{"formula": "HfZrO₄", "sg": "Pc", "case": "Sc_Hf-Al_Hf, polar orthorhombic phase, Hf and Zr in alternate (001) planes, charge -1, spin 1/2, about C1 symmetry, nucleus: Zr with 7 O at 2.02 to 2.33 Å, 2.33 Å from the atom with the most spin", "xc": "hybrid DFT (HSE06)", "remark": "this charge is never the stable one; the isotropic part lacks core polarization", "⁹¹Zr anisotropic hyperfine coupling constant b (A∥ = a + 2b) [MHz]": -0.46}
{"formula": "zircon (ZrSiO₄)", "case": "Y_Zr, charge +1, spin 1, about C1 symmetry, nucleus: Zr with 8 O at 2.06 to 2.31 Å, 7.08 Å from the atom with the most spin", "xc": "DD-PBE0 on HSE06 geometries", "remark": "the isotropic part lacks core polarization", "⁹¹Zr anisotropic hyperfine coupling constant b (A∥ = a + 2b) [MHz]": 0.27}
{"formula": "monoclinic ZrO₂", "sg": "P2₁/c", "case": "F_O-C_O, charge 0, spin 1/2, on the O site with 4 Zr at a mean 2.21 Å and the O site with 3 Zr at a mean 2.09 Å, about C1 symmetry, nucleus: Zr with 6 O at 2.08 to 2.26 Å and 1 C at 2.27 Å, 2.27 Å from the atom with the most spin", "xc": "r2SCAN on HSE06 geometries", "remark": "this charge is never the stable one; the isotropic part lacks core polarization; in a test radical the isotropic part was over 25% off the all-electron value", "⁹¹Zr anisotropic hyperfine coupling constant b (A∥ = a + 2b) [MHz]": -7.56}